lanthanum bismuth oxide (La3BiO3) (space group C2/m, No. 12); r2SCAN meta-GGA; harmonic average of the effective mass of holes over crystal directions: 0.311 m₀
Cs2PbBr4 (space group C2/m); r2SCAN meta-GGA (remark: doubtful); harmonic average of the effective mass of holes over crystal directions: 1.927 m₀
strontium lanthanum silver selenide (SrLaAgSe3) (space group P2_1/m, No. 11); WC; harmonic average of the effective mass of holes over crystal directions: 0.473 m₀
ordered Cs0.5K0.5HBr2 (space group I422, No. 97); AM05 (remark: doubtful); harmonic average of the effective mass of holes over crystal directions: 1.264 m₀
ordered Cd0.25Hg0.25Zn0.5S0.75Se0.25 (space group Cm, No. 8); DFT (PBEsol); harmonic average of the effective mass of holes over crystal directions: 0.234 m₀; Hill shear modulus: 22.32 GPa; Hill-averaged Young's modulus: 60.11 GPa; frequency of the highest optical mode at Γ in the computed cell: 311.3 cm^-1; Hg2Zn2S3Se–Cd2Zn2S3Se mixing energy (Cm endmembers as reference): -1.726 meV atom⁻¹; Poisson's ratio (Hill): 0.346
ordered Hg0.2Zn0.8S0.6Se0.4 (space group Imm2, No. 44); DFT (PBEsol); harmonic average of the effective mass of holes over crystal directions: 0.247 m₀; Hill shear modulus: 27.40 GPa; Hill-averaged Young's modulus: 72.63 GPa; Poisson's ratio (Hill): 0.325; longitudinal wave speed cL in a polycrystal: 4.381 km s⁻¹
Rb2PdBrCl2I (space group Amm2); DFT (PBEsol) (remark: doubtful); harmonic average of the effective mass of holes over crystal directions: 1.823 m₀
ordered SnGeSe1.75S1.25 (space group P1, No. 1); r2SCAN+rVV10; harmonic average of the effective mass of holes over crystal directions: 0.608 m₀
Pb6STe2Se3 (space group C2/m, No. 12); DFT-LDA (remark: doubtful); harmonic average of the effective mass of holes over crystal directions: 0.113 m₀
HgB2C8N8 (space group P-3m1, No. 164); rVV10 (remark: doubtful); harmonic average of the effective mass of holes over crystal directions: 3.646 m₀
lithium uranium bromide (Li2UBr6) (space group P-31c, No. 163); HISS (remark: not the ground state); harmonic average of the effective mass of holes over crystal directions: 1.098 m₀; max. atomic spin moment ms: 1.940 μB
beta-arsenic tritelluride; MVS; harmonic average of the effective mass of holes over crystal directions: 0.149 m₀ [observed: As2Te3 (monoclinic, P21/c): hole mass = 0.5 m_e (density-of-states)]